Computed values

The point defect Zn_{Al} in tetragonal AlLa2Mg (P4/mmm) (1 of 8 replaced) was studied in PET-OMat-S (machine-learned potential), where its ΔE_sub equals 0.06 eV.

Within r²SCAN, a (110) slab of cubic AlNiP (F-43m) (7.7 Å slab) is found to have a vacuum work function of 4.45 eV.

Within r²SCAN, a (11-20) slab of rhombohedral CoRh4 (R-3m) (6.6 Å slab) is found to have a surface energy γ of 2.43 J m-2.

Within r²SCAN, monoclinic SnIn2YSe4 (P2/m) is found to have an electronic density of states near the Fermi level (within about 0.4 eV) of 0.301 states/eV per atom.

A (100) slab of monoclinic Ga3ZnHf3 (C2/m) (9.5 Å slab) was studied in GGA-PBEsol, where its vacuum work function equals 4.01 eV.

Within GGA-PBEsol, PdNi4 (C2/m) is found to have an atomic volume of 11.3 Å3/atom.

A (10-11) slab of rhombohedral Sn3Au2 (R-3c) (11.7 Å slab) was studied in r²SCAN+SOC, where its vacuum work function equals 4.51 eV.

Within GGA-PBEsol, the point defect Sb_{Te} (site 2 of 3) in triclinic Pb6SSe2Te3 (P1) (1 of 6 replaced) is found to have a cell length a of 4.376 Å, a unit cell dimension b of 7.595 Å, a unit-cell edge length c of 11.68 Å, a mean distance between the dopant and its 6 nearest neighbours of 3.100 Å and a ΔV_atom/V_atom of -1.380 %.